Simulation summary

With r²SCAN, we obtain for a neutral bismuth vacancy (V_Bi) (8-fold site) in SrMnBi₂ (space group #5) (supercell size: 32 atoms) (remark: doubtful) a net spin magnetisation per cell of 0.495 μ_B and a maximum local spin moment of 4.102 μ_B. With HSE06, we obtain for a substitutional iridium impurity at the aluminum site (Ir_Al) in chalcopyrite copper aluminum selenide (on 1 of 10 sublattice sites) a net spin magnetisation per cell of 2 μ_B and a maximum local spin moment of 1.078 μ_B. Calculations on a neutral gallium vacancy (V_Ga) (site 4 of 4) in Ga₄Al₄N₇P (space group #6) (supercell size: 32 atoms) with r²SCAN (remark: doubtful: the moment doesn't fit the electron count, so bands are partly filled on this k-mesh) yield a net spin magnetisation per cell of 1.5 μ_B and a maximum local spin moment of 0.550 μ_B. Calculations on a substitutional cadmium impurity at the phosphorus site (Cd_P) in Mg₂PN₃ (space group #36) (Cd doping level: 12.5%) with r²SCAN yield a net spin magnetisation per cell of 3 μ_B and a maximum local spin moment of 0.693 μ_B. With PBEsol, we obtain for a substitutional antimony impurity at the silicon site (Sb_Si) (site 5 of 5) in CaSi₂O₅ (space group #2) (on 1 of 8 sublattice sites) a net spin magnetisation per cell of 1 μ_B and a maximum local spin moment of 0.222 μ_B. With r2SCAN+D4, we obtain for a substitutional antimony impurity at the tellurium site (Sb_Te) (next to 1 Cd and 3 Zn) in CdZn₇S₆Te₂ (space group #8) (on 1 of 4 sublattice sites) (remark: doubtful) a net spin magnetisation per cell of 0.331 μ_B and a maximum local spin moment of 0.093 μ_B. With PBEsol, we obtain for N substituting for O in a sheet of CdSn2O2Br2 (10% N) a net spin magnetisation per cell of 1 μ_B and a maximum local spin moment of 0.243 μ_B. Calculations on Li substituting for Ge in Fe3Ge (space group Pm-3m) (1 in 8) with r²SCAN (remark: doubtful) yield a net spin magnetisation per cell of 60.83 μ_B.